Computed values

Crystal	Case	Functional	Remark	Stable charge state at the a-InGaZn4O7 VBM [e]	Equilibrium defect charge in the n-type limit, E_F = E_C of amorphous InGaZn4O7 [e]
oxygen vacancy near the a-Al2O3/a-InGaZn4O7 interface	layer: amorphous InGaZn4O7, distance from interface 2: 5.0 Å, bonded atoms: 1 Ga + 3 In + 1 Zn	HSE06	one site in one model; shallow levels aren't counted; a lower structure may be missing	2	0.00